[hybrid DFT (HSE06)] ScZrSi2P2 [#99], on the lattice of ScZrSi2As2 (remark: doubtful): N(E) within ~0.2 eV of EF = 0.365 states/eV per atom
[HSE06@PBE] cesium lithium bismuth chloride (Cs2LiBiCl6) [#225]: calculated energy band gap = 4.51 eV
[WC] titanium trialuminide [#47]: N(E) within ~0.2 eV of EF = 0.545 states/eV per atom
[hybrid DFT (HSE06)] Mg3HgTe4 [P-43m], +1.5% uniaxial strain along [001]: calculated minimum direct energy gap = 1.928 eV, energy relative to the unstrained structure = 0.582 meV per atom, uniaxial tensile stress (negative in compression) = 0.371 GPa